GaHg₂AgTe₄ (space group Pm); HSE06+D3; formation energy -0.2 eV/atom
Cs3TlF6 (space group Fm-3m); r2SCAN; formation energy -2.6 eV/atom
Mo₃CdS₄ (space group P1); r2SCAN; formation energy -0.8 eV/atom
Hf₂Si (space group I4/mcm); r2SCAN; formation energy -0.8 eV/atom [measured: formation enthalpy = -188.3 kJ/mol]